Simulation summary

## La11Rh4Ga9 (Cmmm, orthorhombic)
r²SCAN results
formation energy from the elements: -0.73 eV/atom

## BaAu4Al8Si (I4/mmm)
r²SCAN results
formation energy from the elements: -0.52 eV/atom